First-principles data

Q: What does rev-vdW-DF2 give for Co(CH2CHCH)(CO)3 on Co(0001) (remark: this method missed its lab check)?
A: The formation energy w.r.t. Co(s) + CH4(g) + H2O(g) + H2(g) is 6.53 eV.

Task: estimate the RPBE//rev-vdW-DF2 result for atomic nitrogen adsorbed on molybdenum (321) with carbon preadsorbed at 9.0 atoms/nm² (supercell area of 1.11 nm²) (remark: the same calculation in rev-vdW-DF2 missed its lab check on clean surfaces; the surface itself rearranges; the search may have missed a lower arrangement of the layer; may include a further rebuilding of the surface).
Answer: reaction energy of formation from gaseous NH3 and gaseous H2 -0.11 eV and shift in adsorption energy vs. the clean surface (positive if weaker) 0.39 eV

Q: What does optB88-vdW//rev-vdW-DF2 give for N(CH3)2 adsorbed on Si-terminated ZrSi2(021) (axes c < a < b) (remark: the same calculation in rev-vdW-DF2 missed its lab check)?
A: The formation energy referenced to gas-phase CH4, NH3 and H2 is 0.42 eV.

Q: What does rev-vdW-DF2 give for CH3C(CH)O on Al-terminated RuAl(100) (remark: this method missed its lab check)?
A: The formation energy referenced to gas-phase CH4, H2O and H2 is 1.82 eV.

Q: What does optB88-vdW//rev-vdW-DF2 give for adsorbed SiHI2 on tetragonal MoSi2(112) (Si termination, Si precoverage 16.9 nm⁻²) (supercell area of 1.24 nm²) (remark: the same calculation in rev-vdW-DF2 missed its lab check on clean surfaces; the surface itself rearranges; the layer rearranges into a lower form than its reference; the layer has a lower arrangement that the search missed)?
A: The formation energy referenced to gas-phase HI, SiH4 and H2 is -2.78 eV.

Task: estimate the r2SCAN+rVV10//rev-vdW-DF2 result for atomic H adsorbed on Rh(111) precovered with 7.9 NH per nm² (1.01 nm² cell) (remark: the same calculation in rev-vdW-DF2 missed its lab check on clean surfaces; the slab's lower magnetic state isn't used).
Answer: formation energy referenced to gas-phase H2 -0.22 eV and shift in adsorption energy vs. the clean surface (positive if weaker) 0.42 eV

Task: estimate the HSE06 (relaxed in HSE06) result for interstitial fluorine in amorphous indium zinc oxide (In:Zn = 2:1) (fluoride site in the -1 state, F–cation distances 1.98 Å (Zn), 1.98 Å (Zn), 2.46 Å (In), EF at the CB edge, w.r.t. ½F2) (remark: a learned potential made the glass; not checked against measurements; one site in one model).
Answer: charged-state formation energy (q = -1) -2.68 eV

Task: estimate the DD-PBE0 result for low-density amorphous InGaZnO4 (mass density 5.24 g/cm³) containing an O_i defect (site hosting a peroxo group at defect charge 0, each O bound to two In (2.15, 2.43 Å for one and 2.15, 2.23 Å for the other), Fermi level at the bottom of the conduction band, with respect to 1/2 O2) (remark: a learned potential made the glass; not checked against measurements, and a related check on crystals missed; one site in one model; includes a lasting rearrangement of the glass).
Answer: charged-state formation energy (q = -2) -2.32 eV